Simulation summary

formula & symmetry & theory & remark & result \\
\hline
tetragonal Ca$_{2}$Li$_{4}$Zn$_{3}$Ga & P-4m2, tetragonal & MACE-MPA-0 (machine-learned potential) & - & formation energy -0.1 eV/atom \\
TiIrCoRu & F-43m & r²SCAN & doubtful: the cell is unstable against strain in DFT & elastic constant C11 209.4 GPa; elastic constant C12 221.2 GPa; elastic constant C44 102.2 GPa \\
W2Nb2C3 & C2/m & LDA (VWN) & - & density of states within about 0.2 eV of the Fermi level 0.380 states/eV per atom \\
orthorhombic TiTaW$_{3}$ & Fmm2, orthorhombic & MACE-MPA-0 (machine-learned potential) & - & lowest optical phonon at the zone centre (negative if imaginary) 65.09 cm⁻¹ \\